DFT results

At the r2SCAN meta-GGA level, amorphous BN (sp²-bonded) containing one interstitial In atom (charge q = +3, EF − E_VBM = Eg/2, mean of the per-cell minimum-energy sites) (remark: not checked against measurements; the glass is a bond-switching model; the glass settled further in some cells; charge or spin leaves the guest in some cells; an electronic state is unsure) shows a solution energy referenced to bulk In of 4.61 eV and a solution energy relative to a free In atom of 2.21 eV.